DFT results

Calculations on La12PdAuIn4 (P-62m) with HSE (remark: doubtful: the cell and its end members may not have kept one structure) yield an energy of mixing from La6PdIn2 and La6AuIn2 in the P-62m structure of -4.300 meV/atom.